crystal  space group  system  functional  remark  result  experimental value
In2Cu3ScO6  C2/m  -  DFT-PBEsol  -  formation energy -1.6 eV/atom  -
Hf2Zr3S10  -  Se substituting for S (site 2 of 5) in a sheet, 1 in 20  DFT-r2SCAN  -  substitution energy 0.4 eV  -
(1 1 0) Al2NiPt surface  Pmmm  10.6-Å-thick slab  DFT-PBE  -  mean distance to the nearest neighbour 2.516 Å; distance between the film's outermost nuclei 8.623 Å; shortest distance between two atoms 2.418 Å  -
CrOCl  Pmmn  free-standing 2D crystal, layer number N = 1  DFT-PBE  -  net magnetic moment 1.0 μB/atom  -
(0 0 1) Ge surface  -  7.1-Å-thick slab passivated with hydrogen  DFT-PBEsol  -  ionization energy 4.9 eV  -
Cu4CaBaO4  I-4m2  -  TPSS  doubtful: it includes the strain energy of another functional's geometry  energy of mixing from CaCu2O2 and BaCu2O2 in the I41/amd structure 25.80 meV/atom  -
(10-10) wurtzite CdSe surface  -  11.2-Å-thick slab  HSE06@PBE  -  electron affinity 4.3 eV  CdSe (wurtzite, P63mc): electron affinity = 4.95 eV (300 K)
β-brass (ZnCu)  Pm-3m  (1 1 0)-oriented surface, 12.4-Å-thick slab  DFT-PBEsol  -  surface energy 1.4 J/m2  -
BaSrTi2O6  P4mm  Pb substituting for Sr, 1 in 4  MACE-MPA-0 (machine-learned potential)  -  substitution energy 4.1 eV  -
Si2CGe  Pmc21  P substituting for Ge, 25% P  r2SCAN+SOC  -  density of states within about 0.4 eV of the Fermi level 0.162 states/eV per atom  -
VTiZrN3  P3m1  neutral Vac_N (next to 3 V and 3 Zr), relative to the pure elements, supercell of 24 atoms  MACE-MPA-0 (machine-learned potential)  -  formation energy 2.2 eV  -
ZnCuMg  Imma  Cd_Mg, x_Cd = 8.33%  AM05  -  density of states within about 0.4 eV of the Fermi level 0.258 states/eV per atom  -
FePd2Pt  Fmmm  -  DFT-PBE  -  net magnetic moment 1.0 μB/atom  -
Si9Ge3N16  P1  neutral V_N (site 3 of 16), 28 atoms/cell  DFT-PBE  -  calculated widest gap near the Fermi level 1.454 eV; calculated gap between filled and empty levels 0.273 eV  -
(11-20) wurtzite InSb surface  P6_3mc  4.5-Å-thick slab  DFT (LDA)  -  surface energy 0.4 J/m2  -
β-MgCl2  -  free-standing 2D crystal, layer number N = 1  HSE06@PBE  -  electron affinity 1.8 eV  -